Calculated properties

[TASK] HgZnO2 (R-3m): calculated excess of the least direct gap over the band gap in TASK = 0.05 eV
[HSE] ordered Cd0.8Zn0.2Se (I-4m2): calculated least direct gap = 1.62 eV, calculated band gap with spin-orbit coupling = 1.48 eV
[HSE] ordered Mg0.25Cd0.5Zn0.25Te (I-4): calculated band gap = 2.0 eV
[r²SCAN] Gd2Co7-type Fe7Th2, (0001)-oriented surface (remark: on (0001), with the saddle 0.51 eV below the gas): barrier to splitting gaseous H2O in r2SCAN = 0.00 eV
[r²SCAN+rVV10] ordered Hg0.75Cd0.25Se (Pmn21), (100)-oriented surface: surface energy = 0.3 J/m2
[r²SCAN] Ba8Pt8Te8SeO47 (P1), (10-1) surface (remark: may be polar): surface energy = 1.0 J/m2
[r²SCANh] GeHg4Mg7S16Zn4 (I-4): calculated band gap with spin-orbit coupling = 1.21 eV, density = 4.14 g/cm³, energy above competing phases = 76 meV/atom
[r²SCANh] O48Pb15Sb8SrTm8 (P1), non-spin-polarized: formation energy = -2.1 eV/atom
[band alignment in G0W0 (on r²SCAN's bands)] Mg2CdS3 (Fdd2), (010) surface: ionisation energy by G0W0 at the most stable face = 7.87 eV, electron affinity by G0W0 = 3.57 eV
[r²SCAN] Hg7Nd2 (P-3m1): density = 12.76 g/cm³, energy above competing phases = 41 meV/atom, states at Fermi level = 0.29 per eV per atom
[r²SCAN+rVV10] Hf5NiSb3 (P63/mcm): bulk modulus = 136 GPa
[r²SCAN] cubic Laves phase Ir2Sr: density = 13.73 g/cm³, energy above competing phases = 52 meV/atom, cohesive energy = 5.67 eV/atom, states at Fermi level = 0.63 per eV per atom
[HSE] NaNdS2 (R-3m) (remark: 4f levels left out): calculated band gap = 3.0 eV
[r²SCAN] GaRhTa (P63/mmc), (11-24)-oriented surface: surface energy = 2.1 J/m2
[r²SCAN] LiSr2Ge2 (C2/m): shear modulus = 25 GPa, Young's modulus = 61 GPa
[r²SCAN] Heusler Co2TiSn (Fm-3m), (221) surface: surface energy = 2.3 J/m2